Computed values

[HISS+SOC] GaAlIn2B2N6 (space group P1, No. 1), under 4.5 GPa: computed energy band gap = 3.67 eV
[HSE06] AlAuPdMg2 (space group C2/c, No. 15): E_f = -0.64 eV per atom
[HSE06] In2Y4O (space group I4/mmm, No. 139): E_f = -1.26 eV per atom
[r2SCAN+rVV10] Sn2Sc2Te5 (space group P-3m1): mean atomic volume = 31.1 A^3/atom